Computed values

monoclinic GaInV10 [C2/m]
functional: DFT (r2SCAN)
remark: without LO-TO splitting
ω_max(Γ): 334 cm-1

orthorhombic Zn2MgSSe2 [Imm2]
functional: DFT (PBEsol)
remark: without LO-TO splitting
ω_max(Γ): 344 cm-1

triclinic SnHf2S5Te [P1]
functional: PET-MAD-S 1.6+D3(BJ) (machine-learned potential)
remark: without LO-TO splitting
ω_max(Γ): 327 cm-1

rhombohedral Al5P2AsSb2 [R3m]
functional: DFT (PBEsol)
remark: without LO-TO splitting
ω_max(Γ): 435 cm-1